Calculated properties

V2Te3 (space group C2/m) | PBEsol+DMFT | highest long-lived on-site d-electron moment in the paramagnetic (PM) phase 0.511 μB | maximum equal-time d-shell moment 1.989 μB | mass enhancement m*/m 1.492
In6N5As (space group Cm), V_N^× defect (site 3 of 3), 36-atom cell, from the pure elements | HSE06 hybrid DFT (remark: doubtful: it includes the strain energy of another functional's geometry) | formation energy 0.8 eV
Mg2In7 (space group P-31m), (10-10) surface, 10.3 Å film | r2SCAN meta-GGA | specific surface energy 0.5 J/m²
Al3B2P5 (space group R3m), B_i^× defect, 30-atom cell | GGA-PBEsol (remark: doubtful) | net magnetic moment of the simulation cell (spin only) 0.236 μB | highest spin moment of any atom 0.011 μB
ScTiP (space group P4/nmm), Ti_P^× defect, 48-atom cell | HSE06 hybrid DFT | electronic DOS in a window of about ±0.4 eV centered on the Fermi energy 0.619 states/eV per atom
CaPt4Ge2 (space group P4_2/mnm), (001) facet, 9.8 Å film | HSE06 hybrid DFT (remark: doubtful) | electronic DOS in a window of about ±0.2 eV centered on the Fermi energy 0.323 states/eV per atom
CeAgAs2 (space group P4/nmm), (100) surface, 4.0 Å film | PBEsol+SOC | net magnetization 0.1 μB per atom
Ca2YPt9 (space group C2/m) | r2SCAN meta-GGA | electronic DOS in a window of about ±0.4 eV centered on the Fermi energy 0.584 states/eV per atom